First-principles data

At the DFT-r2SCAN level, Mo6Fe5BeB6 (molybdenum iron beryllium boride) (Pmn21, #31) shows a shear modulus of 168 GPa and a Young's modulus of 416 GPa.
At the r²SCAN+rVV10 level, MgSO3·5H2O (Cm, #8) shows a shear modulus of 8 GPa and a Young's modulus of 22 GPa.
At the r²SCAN+rVV10 level, YMnAsTe (Pmmn) shows a shear modulus of 35 GPa and a Young's modulus of 89 GPa.
At the DFT-r2SCAN level, Cr2Mo2N3 (chromium molybdenum nitride) (P-3m1, #164) shows a shear modulus of 134.8 GPa and a Young's modulus of 350 GPa.
At the r²SCAN+rVV10 level, ordered Hg0.25Zn0.75Se0.75S0.25 (Cm, #8) shows a shear modulus of 25 GPa and a Young's modulus of 67 GPa.
According to DFT-r2SCAN, LaFe4Ga8 (I4/mmm) has a shear modulus of 58 GPa and a Young's modulus of 146 GPa.
According to r²SCAN+U, VAsO4 (I41md) has a shear modulus of 121 GPa and a Young's modulus of 308 GPa.
At the DFT-r2SCAN level, NbTa2Zr6C2N7 (P63mc, #186) shows a shear modulus of 174 GPa and a Young's modulus of 433 GPa.